{"formula": "alpha-SnO", "sg": "P4/nmm", "case": "Re on Sn's site", "xc": "r2SCAN+rVV10", "remark": "this charge state isn't settled", "Bader charge of the Re atom in charge state +1 [e]": 1.49}